{"formula": "zirconium disilicide", "sg": "Cmcm, orthorhombic", "case": "helium interstitial, under 1 bar of He, if no compound forms", "xc": "r2SCAN", "remark": "not checked against measurements", "log10 of the solubility in He atoms per host atom (100 °C)": -49.9, "log10 of the solubility in He atoms per host atom (400 °C)": -30.8, "log10 of the solubility in He atoms per host atom (800 °C)": -21.9}
{"formula": "VSi2", "sg": "P6222", "case": "interstitial He, under 1 bar of He, if no compound forms", "xc": "r2SCAN+rVV10 on rescaled r2SCAN geometries", "remark": "not checked against measurements", "log10 of the solubility in He atoms per host atom (100 °C)": -77.9, "log10 of the solubility in He atoms per host atom (400 °C)": -45.9, "log10 of the solubility in He atoms per host atom (800 °C)": -31.1}